First-principles data

gaseous GeCl3(NEt2), name: trichloro(diethylamino)germane
functional: B2GP-PLYP-D3(BJ)//ωB97X-D3(BJ)
remark: not checked against measurements
vertical ionisation energy (VIE): 8.90 eV
adiabatic electron affinity: 1.31 eV
VDE of the anion: 3.02 eV

amorphous InGaZnO4 (cooled at 270 K/ps), Zn atom (bonded to 4 O and 1 H; to 5 O without the defect; 1.93 Å from the defect) at an O vacancy holding one H (charge +1; as H on metal; the missing O was bonded to 2 In and 2 Zn; nearest metals Zn at 1.7 Å, Zn at 2.0 Å, In at 2.1 Å, In at 3.0 Å and In at 3.5 Å)
functional: LAK on r2SCAN geometries
remark: such values missed their lab check; a learned potential made the glass
C_Q (e²qQ/h) of ⁶⁷Zn: 25.0 MHz

polar orthorhombic (Pca21) Hf$_{0.5}$Zr$_{0.5}$O$_{2}$ with Sc on 6.25% of the cation sites and compensating vacancies on 1.56% of the O sites, (111) film, -2% biaxial strain, Hf$_{15}$Zr$_{15}$Sc$_{2}$O$_{63}$ SQS cell, homogeneous polarization switching via the tetragonal phase
functional: DFT-PBEsol
remark: the same calculation in r2SCAN+rVV10 missed its lab check; real films switch at far lower fields
intrinsic coercive field from max. dE/dP along the path, forward switching: 10.0 MV/cm
intrinsic coercive field for backward switching, from the steepest slope of the energy path: 8.8 MV/cm

reaction Co(iPr-dad)* → Co(CH3CH(CH3)NCHCNCH(CH3)CH3)* + H* on Co/Si-terminated CoSi(100), iPr-dad: 1,4-diisopropyl-1,4-diazabutadiene
functional: RPBE//rev-vdW-DF2
remark: this method puts whole depositions too far uphill
energy of reaction with all species adsorbed separately: 0.23 eV